[r²SCAN+rVV10] InB5N4P2 in P-6m2: near-Fermi-level density of states (DOS, window half-width ≈ 0.4 eV) = 0.132 states/eV per atom